Calculated properties

At the HSE06 on r2SCAN geometries level, an In atom (bonded to 4 O; 3.42 Å from the defect) at interstitial H (charge +1; as a hydroxyl; nearest metals Zn at 2.4 Å, Zn at 2.5 Å, Ga at 2.6 Å, In at 2.8 Å and Zn at 2.8 Å) in non-crystalline InGaZnO4 formed by cooling at 270 kelvin per picosecond (remark: such values missed their lab check, which had only other elements; a learned potential made the glass; includes a lasting rearrangement of the glass) shows a ¹¹⁵In C_Q of 158 MHz.